Calculated properties

1. F diffusion in bulk fcc Al: RPBE (remark: the same calculation in r2SCAN missed its lab check) diffusion barrier of the F_AlV_Al pair 0.87 eV, migration barrier of the interstitial F 0.43 eV